First-principles data

## NiAs-type NiBi (P63/mmc), (10-10) surface, 3.6 Å film
DFT (LDA) results
electronic density of states near the Fermi level (within about 0.2 eV): 1.373 states/eV per atom

## Al2AsSb (R3m)
PET-MAD-S 1.6+D3(BJ) (machine-learned potential) results
Hill shear modulus: 32.00 GPa
Hill Young's modulus EH: 81.37 GPa
elastic stiffness coefficient c11: 105.2 GPa
elastic stiffness coefficient c12: 37.06 GPa
elastic stiffness coefficient c13: 32.19 GPa
elastic stiffness coefficient c33: 120.7 GPa